Calculations on a surface Zr atom (bonded to 6 O, and to F of the adsorbate; 1.1 Å below the adsorbate-free surface's top heavy atom) beside intact adsorbed XeF2 on bare m-ZrO₂(1̄11) surface (surface concentration Γ = 0.75 nm⁻²) with r²SCAN ΔSCF on r²SCAN+rVV10 geometries (remark: its lab check passed, but had no case like this; its calibration, in a metal, may not carry over; at best metastable, as a reacted form is lower; less sure for a transition metal in a compound) yield a BE(Zr 3d5/2) relative to E_vac of the surface prior to adsorption (single-line experimental calibration) of 187.04 eV.